Calculated properties

| Formula | System | Functional | Remark | Ni 2p3/2 binding energy shift relative to the substrate peak [eV] | Ni 2p3/2 XPS shift due to initial-state effects, measured from the substrate's own peak [eV] | Final-state term of ΔE_B(Ni 2p3/2) relative to the substrate peak [eV] |
|---|---|---|---|---|---|---|
| bare NiSi(010), in the setting Pnma, whose b is the shortest axis | surface Ni atom (bonded to H and 4 Si, and to Si of the adsorbate; 0.1 Å above the adsorbate-free surface's top heavy atom) beside intact adsorbed SiH2(NHtBu)2, coverage 0.44 per nm² | r²SCAN ΔSCF on r²SCAN+rVV10 geometries | its lab check passed, but had no case like this; the thin slab distorts; the surface is metastable, as it has a lower form | -0.24 | -0.27 | 0.03 |